| compound | symmetry | theory | net spin moment [μB per atom] |
|---|---|---|---|
| triclinic Ta₉C₁₀ (tantalum carbide) | P1̄ | DFT (r2SCAN) | 0.0 |
| monoclinic Sn₆Nb₅S₁₆ (tin niobium sulfide) | Cm | r2SCAN+rVV10 | 0.0 |
| RuIrSiP | P21/c | DFT (r2SCAN) | 0.0 |
| SrPtAl4 | Pmma | DFT (r2SCAN) | 0.0 |